## Si-site C complexed with H in the vicinity of the Si(001)–SiO2 interface, 3.8 Å on the silicon side of interface no. 1
r²SCAN results
remark: one site in one model; not checked against measurements
ΔE_pass (molecular H2 reference, E_F at Si midgap, negative if exothermic): 0.27 eV

## gaseous Al(CH3CH(CH3)O)(CH3)2
PBE0-D3(BJ) results
electric dipole moment: 0.87 D
ε_HOMO: -7.49 eV
theoretical HOMO–LUMO energy gap: 7.05 eV
vibrational zero-point energy: 444.2 kJ/mol
standard entropy S° at 298 K: 441 J/(mol K)

## amorphous In-Ga-Zn-O (In:Ga:Zn = 1:1:2), O atom (bonded to 1 In, 1 Ga and 1 Zn; 3.21 Å from the defect) at interstitial H (charge -1; as H on metal; nearest metals In at 1.8 Å, In at 1.9 Å, Zn at 2.2 Å, Zn at 2.9 Å and Zn at 3.2 Å)
r²SCAN results
remark: not checked against measurements; a learned potential made the glass; usually not the lowest form at this charge; includes a lasting rearrangement of the glass; without the cell's charged background, about 0.2 eV higher per unit of positive charge; with the core hole its sign may differ
initial-state O 1s core-level shift (CLS) from the mean O binding energy in the defect-free film: -0.30 eV
ΔE_B(O 1s, initial state) with respect to the same site in the defect-free cell: -0.11 eV

## bare (0001) face of ruthenium, reaction Ti(NMe2)4 → Ti(NMe2)3* + NMe2* (Ti(NMe2)4 = tetrakis(dimethylamido)titanium) at a full inhibitor layer of acetylacetone (enol) (bound by Hacac → C5H7O2* + ½ H2; 2.5 per nm²), less one molecule per cell,, lateral cell area: 1.57 nm²
r²SCAN+rVV10 results
remark: not checked against measurements; a product has no bond to the surface, and might desorb; the inhibitors move aside, over an unknown barrier
reaction energy from the separated reactants to the adsorbed products: 0.42 eV

## gaseous Rh(thd), name: (2,2,6,6-tetramethyl-3,5-heptanedionato)rhodium
ωB97X-D3(BJ) results
remark: a ground state's spin is unsure
zero point energy (ZPE): 7.738 eV

## ZnO, N_O-V_O, charge -1, Cs symmetry, local vibrational mode: the 3rd highest of 3, mainly a stretch of Zn-N
r²SCAN results
remark: may lie within the host's longitudinal optical band
fraction of the mode's kinetic energy localized on the defect's N atom: 0.78
fraction of the mode's kinetic energy on a Zn atom 1.93 Å from the defect's N atom: 0.05
polar angle θ of the displacement relative to c (defect N): 11 deg

## low-density a-InGaZnO4 (ρ = 4.75 g/cm³), O atom (neighbours Ga at 1.81 Å (which has 4 O), Zn at 1.86 Å (3 O), In at 2.44 Å (4 O); 3.69 Å from the defect) at an O vacancy holding one H (charge -1; as H on metal; the missing O was bonded to 2 In and 1 Ga; nearest metals Ga at 1.7 Å, In at 2.6 Å, Ga at 3.2 Å, Zn at 3.3 Å and In at 3.5 Å)
r²SCAN results
remark: such values missed their lab check; a learned potential made the glass; it may ionize in a larger cell; metals trap two of the electrons, and in HSE06 such forms are almost never as stable as charge +1
¹⁷O quadrupole coupling C_Q (eQV_zz/h): -6.56 MHz
asymmetry η_Q of the quadrupole coupling tensor: 0.45

## α-quartz SiO2 (P3_221), Mg_Si-N_O, defect charge -1, C1 point symmetry
r²SCAN results
N–Si bond length at the defect: 1.754 Å
total spin magnetic moment: 2 Bohr magnetons

## PF2Br⁺ → PFBr⁺ + F (gas phase)
ωB97M-V//ωB97X-D3(BJ) results
remark: not checked against measurements
D(0 K): 3.37 eV

## amorphous In-Ga oxide (In:Ga = 1:1), O atom (bonded to 2 In and 2 Ga at 1.85 to 2.36 Å), defect-free, quenched sample 1
r²SCAN results
remark: such values missed their lab check; a learned potential made the glass
¹⁷O quadrupole coupling C_Q (eQV_zz/h): 2.82 MHz
asymmetry η_Q of the quadrupole coupling tensor: 0.56

## a-Ga-Zn-O (cation ratio Ga:Zn = 1:1), O atom (bonded to 2 Ga and 2 Zn; 2.71 Å from the defect) at interstitial H (charge -1; as H on metal; nearest metals Zn at 1.6 Å, Ga at 2.2 Å, Ga at 2.4 Å, Ga at 2.9 Å and Ga at 3.0 Å)
HSE06 on r²SCAN geometries results
remark: such values missed their lab check; a learned potential made the glass; usually not the lowest form at this charge
¹⁷O quadrupole coupling C_Q (eQV_zz/h): 2.76 MHz

## dissociation of SiHN(C(CH3)(NCH(CH3)2))(CH(CH3)2)* into SiN(C(CH3)(NCH(CH3)2))(CH(CH3)2)* and H* on the Co(0001) surface
rev-vdW-DF2 results
remark: this method missed its lab check
activation energy (E_a) relative to the adsorbed reactant state: 0.50 eV

## unsupported 8-cation-layer (011) slab cleaved from ferroelectric o-Hf0.5Zr0.5O2 (Pca21), polar c axis, alternating Hf/Zr planes, 2 × (O → 2 F) per 37 Å² surface cell on each side
r²SCAN+rVV10 results
remark: not checked against measurements
effective CN in cation plane 7, counted from the surface toward which the polarization points: 6.6
effective CN in cation plane 8, counted from the surface toward which the polarization points: 5.6

## amorphous Al2O3 with 7.2 OH per nm², reaction OH* + HCOOH → O2CH* + H2O, 1.11 nm² cell
HSE06-D3(BJ)//r²SCAN+rVV10 results
remark: r2SCAN+rVV10 missed its lab check on barriers; includes a surface proton's move; one patch of a glass that a learned potential made; the slab has a lower form
activation energy from the adsorbed state: 0.20 eV

## (110) SiC surface (F-43m), bulk cleaved between layers separated by 1.54 Å, 18.5 Å slab with Si and C in each outermost layer, after relaxation in the 1×1 cell, Si lying 1.47 Å inward of the outermost atom
r²SCAN results
outward relaxation relative to the bulk-terminated position: 0.06 Å
displacement parallel to the surface from the ideal bulk site: 0.00 Å
q_Bader: 2.76 e
d_min(Si-C): 1.849 Å

## Yb in place of Al at the 180° domain wall on (10-10) in wurtzite AlN, the zigzag inversion boundary IDB*, charge 0, one defect per 93 Å² of wall, wall moving held flat
LDA on r²SCAN+rVV10 geometries results
remark: not checked against measurements
energy barrier for the domain wall to step through the defect in the easier direction: 3.055 eV
energy barrier for the DW to step through the point defect, hard direction of motion: 3.175 eV
maximum cumulative energy rise as the domain wall passes the defect, easier direction: 3.122 eV
maximum cumulative energy rise as the domain wall passes the defect, harder direction: 3.175 eV
ΔE‡ for motion of the undefected domain wall, same area of wall: 2.976 eV

## a rearranged form of bare monoclinic HfO2(001), after adsorbing 17.1 HF per nm², 1.05 nm² cell
r²SCAN+rVV10 results
remark: a rebuilt layer, which a real surface needn't reach
Bader charge averaged over added fluorine atoms that each bind 2 Hf and sit over 0.6 Å below one or more of those: -0.77 e
average distance between added F and its bonded Hf neighbors (2 in all, at least one more than 0.6 Å above it): 2.147 Å

## the gas-phase ion-pair formation e⁻ + Si(SiH3)3 → Si(SiH3)2⁻ + SiH3⁺ + e⁻
PBE0-D3(BJ)//ωB97X-D3(BJ) results
remark: not checked against measurements
reaction threshold energy from thermochemistry at 0 K: 8.87 eV

## reaction Ta(HN(CH3)2)(N(CH3)2)3(NH2)* → Ta(N(CH3)2)3(NH2)* + HN(CH3)2* on N-terminated ε-TaN(10-11)
harmonic transition-state theory on optB88-vdW//rev-vdW-DF2 results
remark: the same calculation in rev-vdW-DF2 missed its lab check on barriers; only an estimate, as no saddle converged; a reactant or product has no intact minimum
log10(k_rev/s⁻¹) at 300 °C, per site at unit coverages: -11.1

## Zn at the Ru(0001)/TiN(111) coincidence interface with Ti-terminated TiN, Ru replaced by a solute atom 1.2 Å from the interface, coverage one solute per 1.01 nm², 16 and 13 surface cells matched, relative rotation 13.9°, TiN strained 0.3% and 0.3%
r²SCAN results
remark: not checked against measurements; an idealized interface, with no sites tried inside the TiN
ΔE_seg (bulk Ru substitutional reference, negative = exothermic segregation): -0.53 eV

## wurtzite GaN (P63mc), Ge on N's site, net spin 1 μB at charge 0 and 0 μB at charge -1
HISS results
remark: from an extrapolated curve; such barriers missed their lab check, and real ones can be far lower
hole capture barrier E_b (classical, CCD, initial charge state q = -1): 1.27 eV

## OH-containing amorphous SiO2 (OH/Si molar ratio 1/6, cell composition Si36O75H6), reaction Si-O + NH3 → Si-NH2 + H-O of one molecule with one Si-O bond, at the saddle point for breaking one 1.63 Å bond between the attacked Si (bonded to 4 O) and the leaving O (bonded to 2 Si, bond angle 138°), selected for its low transition state
r²SCAN+rVV10 results
remark: the glass is a bond-switching model
q_Bader(attacked Si): 3.23 e
net Bader charge on the departing O: -1.54 e
Bader charge of the molecule-derived N: -1.52 e
atoms-in-molecules (AIM) net charge of the transferred hydrogen: 0.58 e

## Ta4N5 (I4/m), r2SCAN structure
GGA-PBEsol results
product of bulk resistivity and electron mean free path for current along a, with constant mean free path: 34.4 ×10⁻¹⁶ Ω m²
ρ₀λ product along c (constant mean free path approximation): 7.13 ×10⁻¹⁶ Ω m²
resistivity scaling figure of merit ρλ (constant-λ approximation, from orientation-averaged σ): 15.1 ×10⁻¹⁶ Ω m²

## gaseous CHF2CHF, name: 1,2,2-trifluoroethyl radical
r²SCAN-D4//ωB97X-D3(BJ) results
remark: not checked against measurements
vertical IP: 9.98 eV
vertical first electron affinity: 0.18 eV
adiabatic EA (anion relaxes to weakly associated fragments): 1.65 eV
E(neutral) − E(anion) at the optimised anion geometry (weakly bound fragments): 4.07 eV

## electron-impact fragmentation of HNiPr2 gas into the positive ion CH3CHNHCH(CH3)2⁺ and the negative ion CH3⁻, parent molecule: diisopropylamine
PBE0-D3(BJ)//ωB97X-D3(BJ) results
remark: not checked against measurements
reaction threshold energy from thermochemistry at 0 K: 8.51 eV

## unsupported (110) thin film of fluorite-structured CeO2 (Fm-3m) with 8 cation layers, in-plane lattice constants optimized, areas taken before relaxation, unpassivated
r²SCAN+rVV10 results
remark: this method missed its lab check
cation layer 1–2 spacing change vs. bulk (layer 1 at surface, avg. of both sides): -12.0 %
cation layer 2–3 spacing change vs. bulk (layer 1 at surface, avg. of both sides): 7.8 %
cation layer 3–4 spacing change vs. bulk (layer 1 at surface, avg. of both sides): -1.8 %
cation layer 4–5 spacing change vs. bulk (layer 1 at surface, avg. of both sides): 3.4 %

## gaseous [Al(tBu)3]2
PBE0-D3(BJ) results
dipole moment: 0.01 D
ε_HOMO: -6.40 eV
theoretical HOMO-LUMO energy gap: 6.10 eV
zero-point correction: 1907.3 kJ/mol
standard entropy S° at 298 K: 934 J/(mol K)
harmonic frequency of the mode with the highest IR intensity: 2993 cm⁻¹

## EtOH adsorbed on bare bixbyite Y2O3(111), coverage 0.52 per nm², reacted: split into C2H5O (on Y) and H (on O), 1 O-H bond opened
r²SCAN+rVV10 results
remark: other products may be lower
ΔE_ads, reactive, from the gas phase (exothermic < 0): -2.58 eV

## Zr4Al3 (P6/mmm), (0001) single crystal, in-plane transport perpendicular to [11-20], fully diffuse surface scattering (p = 0)
r²SCAN + a Boltzmann size-effect model results
remark: not checked against measurements; its bulk resistivity comes from a calculation that missed its lab check
resistivity at 295 K for a film thickness of 5 nm: 41.0 micro-ohm cm
resistivity at 295 K for a film thickness of 10 nm: 35.6 micro-ohm cm
resistivity at 295 K for a film thickness of 20 nm: 32.7 micro-ohm cm

## the reaction SiH2N(CH3)2* → N(CH3)2* + SiH2* on Si-terminated NiSi2(111)
r²SCAN+rVV10//rev-vdW-DF2 results
remark: not checked against measurements
reaction energy E_rxn, non-interacting separate adsorbates: 0.00 eV

## reaction AlBr3(CO)(g) → AlBr3(g) + CO(g)
CCSD(T)//ωB97X-D3(BJ) results
remark: not checked against measurements
BDE at 0 K: 0.44 eV

## hexagonal wurtzite GaN with a cation-site Be fraction of 8.33% and an anion-site O fraction of 8.33%, fully relaxed, single Ga44Be4N44O4 SQS, single domain
r²SCAN results
remark: the same calculation in r2SCAN+rVV10 missed its lab check
piezoelectric coefficient d33: 2.6 pm/V
piezoelectric coefficient d31: -0.2 pm/V
piezoelectric coefficient d15: -1.1 pm/V
effective piezoelectric coefficient d33,f of a clamped film along c: 2.51 pm/V